interstitial O in amorphous InGaZnO4 of low density (4.75 g/cm³), at a site where it rests at charge 0 as a peroxide ion, with O bonded to Zn at 1.96 Å, Ga at 2.13 Å, and O bonded to Zn at 2.02 Å, In at 2.16 Å, Fermi level at the conduction band minimum, against ½O2 by r²SCAN (remark: a learned potential made the glass; not checked against measurements, and a related check on crystals missed; a single hole may be bound too weakly; one site in one model) -> formation energy of the defect in the -1 charge state -0.38 eV
SiHBr on Mo(321) by RPBE//rev-vdW-DF2 (remark: the same calculation in rev-vdW-DF2 missed its lab check; some starts fell apart, so it may be short-lived) -> formation energy taking SiH4(g), HBr(g) and H2(g) as reference states -2.51 eV
atomic C adsorbate/Ni(111) system by optB88-vdW//rev-vdW-DF2 (remark: the same calculation in rev-vdW-DF2 missed its lab check) -> E_f (vs. CH4(g), H2(g)) 2.00 eV
F_O in amorphous In-Ga-Zn-O (In:Ga:Zn = 5:1:3), mean over sites, Fermi level at the conduction band minimum, against ½F2 and ½O2 by r²SCAN (remark: a learned potential made the glass; not checked against measurements; some sites trap no further electrons) -> formation energy of the defect in the +1 charge state -1.39 eV
Co(cyclo[CCHCHCHCH]) adsorbed on Co(0001) by rev-vdW-DF2 (remark: this method missed its lab check) -> energy of formation from Co(s), CH4(g) and H2(g) 5.82 eV
CH3NC(CH3)NCH on Cu(111) by RPBE//rev-vdW-DF2 (remark: the same calculation in rev-vdW-DF2 missed its lab check) -> formation energy taking CH4(g), NH3(g) and H2(g) as reference states 7.36 eV
CHCHC(O)CHCCHC on Ru(0001) by rev-vdW-DF2 (remark: this method missed its lab check) -> formation energy taking CH4(g), H2O(g) and H2(g) as reference states 6.24 eV
Cp adsorbed on Al/Ir-terminated IrAl(110) by RPBE//rev-vdW-DF2 (remark: the same calculation in rev-vdW-DF2 missed its lab check) -> E_f (vs. CH4(g), H2(g)) 6.36 eV
CH3C(C)CH/CoAl(110) with mixed Al/Co termination by optB88-vdW//rev-vdW-DF2 (remark: the same calculation in rev-vdW-DF2 missed its lab check) -> E_f (vs. CH4(g), H2(g)) 4.13 eV
nitrogen incorporated in place of oxygen in an amorphous In-Zn-O network (In-to-Zn ratio of 1 to 1), at an O site originally bonded to Zn at 1.93 Å, Zn at 1.95 Å, In at 2.05 Å, Zn at 2.18 Å, Fermi level at the conduction band minimum, against ½N2 and ½O2 by r²SCAN (remark: a learned potential made the glass; not checked against measurements, and a related check on crystals missed; one site in one model) -> formation energy of the defect in the +1 charge state 5.11 eV
CH3CH(CH3)NCHCNCH(CH3)CH3 adsorbed on Co/Si-terminated CoSi(100) by rev-vdW-DF2 (remark: this method missed its lab check) -> formation energy taking CH4(g), NH3(g) and H2(g) as reference states 5.50 eV
F interstitial in amorphous In-Ga-Zn-O (In:Ga:Zn = 2:1:1), at a site where it rests at charge -1 as a fluoride ion, with F bonded to In at 2.26 Å, In at 2.44 Å, In at 2.47 Å, Fermi level at the conduction band minimum, against ½F2 by DD-PBE0 (remark: a learned potential made the glass; not checked against measurements; one site in one model) -> formation energy of the defect in the -1 charge state -3.24 eV